Computed values

| compound | case | method | remark | ⁶⁹Ga isotropic hyperfine coupling constant [MHz] | ⁶⁹Ga principal hyperfine coupling (smallest in magnitude) [MHz] | ⁶⁹Ga HFC tensor principal value of intermediate magnitude [MHz] | largest-magnitude principal value of the ⁶⁹Ga hyperfine tensor [MHz] |
|---|---|---|---|---|---|---|---|
| amorphous GaZnO_x (Ga/Zn = 1/5) | Ga atom (neighbours O at 1.82, 1.83, 1.87 and 1.90 Å; nearest metal Zn at 2.83 Å; 4.61 Å from the defect) at an O vacancy holding one H (charge 0; as H on metal; the missing O was bonded to 4 Zn; nearest metals Zn at 1.9 Å, Zn at 1.9 Å, Zn at 2.2 Å, Zn at 2.7 Å and Zn at 2.9 Å) | LAK on r²SCAN geometries | not checked against measurements; a learned potential made the glass; it may ionize in a larger cell; the isotropic part lacks core polarization; this form is never the stable one in HSE06 | 47.9 | 46.5 | 46.6 | 50.7 |
| reduced-density amorphous InGaZnO4 (ρ = 4.75 g cm⁻³) | Ga atom (neighbours O at 1.81, 1.86, 1.87 and 1.89 Å; nearest metal Zn at 2.94 Å; 4.55 Å from the defect) at an O vacancy holding one H (charge 0; as H on metal; the missing O was bonded to 2 In and 1 Zn; nearest metals In at 2.1 Å, Zn at 2.5 Å, In at 2.5 Å, Zn at 2.6 Å and Zn at 3.7 Å) | HSE06 on r²SCAN geometries | not checked against measurements; a learned potential made the glass; this method's Ga and In couplings were 30 to 70% too small in two measured radicals; the isotropic part lacks core polarization; this form is never the stable one in HSE06 | 77.9 | 73.6 | 73.9 | 86.3 |
| amorphous In-Ga-Zn oxide (In:Ga:Zn = 1:3:6) | Ga atom (neighbours O at 1.83, 1.87, 1.88 and 1.93 Å; nearest metal Ga at 2.93 Å; 4.08 Å from the defect) at an O vacancy holding one H (charge 0; as H on metal; the missing O was bonded to 1 Ga and 3 Zn; nearest metals Zn at 1.8 Å, Zn at 2.0 Å, Ga at 2.2 Å, Zn at 2.5 Å and Zn at 3.2 Å) | r2SCAN | not checked against measurements; a learned potential made the glass; this method's Ga and In couplings were 30 to 70% too small in two measured radicals; the isotropic part lacks core polarization; this form is never the stable one in HSE06 | 173 | 164 | 164 | 191 |
| amorphous Ga-Zn oxide (Ga:Zn = 2:1) | Ga atom (neighbours O at 1.82, 1.87, 1.88 and 1.88 Å; nearest metal Ga at 2.87 Å; 2.18 Å from the defect) at an O vacancy holding two H (charge +1; as H2; the missing O was bonded to 2 Ga and 2 Zn; nearest metals Ga at 2.2 Å, Ga at 2.3 Å, Zn at 2.3 Å, Zn at 2.4 Å and Zn at 3.4 Å) | LAK on r²SCAN geometries | not checked against measurements; a learned potential made the glass; the isotropic part lacks core polarization; this form is never the stable one in HSE06 | 19.7 | 16.8 | 17.1 | 25.1 |
| am-Ga2O3 | Ga atom (neighbours O at 1.77, 1.81, 1.86 and 1.90 Å; nearest metal Ga at 2.82 Å; 5.41 Å from the defect) at an O vacancy holding one H (charge 0; as H on metal; the missing O was bonded to 3 Ga; nearest metals Ga at 1.5 Å, Ga at 2.0 Å, Ga at 3.0 Å, Ga at 3.2 Å and Ga at 3.3 Å) | LAK on r²SCAN geometries | not checked against measurements; a learned potential made the glass; the isotropic part lacks core polarization; this form is never the stable one in HSE06 | 55.6 | 53.7 | 53.8 | 59.3 |
| amorphous Ga-Zn oxide (Ga:Zn = 5:1) | Ga atom (neighbours O at 1.90, 1.91, 1.95, 1.96 and 1.98 Å; nearest metal Ga at 2.81 Å; 2.91 Å from the defect) at an O vacancy holding one H (charge 0; as H on metal; the missing O was bonded to 3 Ga; nearest metals Ga at 1.5 Å, Ga at 2.9 Å, Ga at 3.1 Å, Ga at 3.2 Å and Ga at 3.3 Å) | LAK on r²SCAN geometries | not checked against measurements; a learned potential made the glass; the isotropic part lacks core polarization; this form is never the stable one in HSE06 | 88.0 | 84.0 | 85.0 | 96.0 |